Calculated properties

1. Ce₃NdSm₄N₈ in R3̄m: r2SCAN net moment without the 4f moments of Nd and Sm 0.00 μB per formula unit